DFT results

With r²SCAN+rVV10, we obtain for hexagonal TaTl3O4 (space group P63/m, #176) a theoretical least direct gap of 1.90 eV.